compound & space group & case & theory & result \\
\hline
Sr12Au6N & R-3 & 197Au Mössbauer spectrum & r2SCAN meta-GGA & quadrupole splitting (Au) 1.64 mm/s; field gradient Vzz (Au) 14.0 ×10²¹ V/m²; field gradient's asymmetry (Au) 0.80 \\
Sr5NbN4F2 & Amm2 & - & r2SCAN shifted to the HSE06 gap & refractive index at long wavelengths 2.40; electronic permittivity 5.78; refractive index at 589 nm 1.96; birefringence at long wavelengths 0.172; birefringence at 589 nm 0.659; onset of direct absorption at 1 per μm 1.35 eV \\